Formula, Space group, System, Functional, WF [eV]
triclinic Ta₃S₅, "P1, no. 1", "(212̄) facet, outermost layer 3 Ta (out of 5 Ta), subsurface TaS₅", DFT (r2SCAN), 5.03
hexagonal MoNiP, "P6̄2m, no. 189", "(0001) facet, outermost layer Mo₃P, subsurface Ni₃P₂", DFT (r2SCAN), 4.55